Computed values

Compound & Symmetry & Functional & Energy relative to the C2 order [meV/atom] \\
\hline
ordered Zr0.5Ti0.5N & C2/m & RPA@r²SCAN & -2.651 \\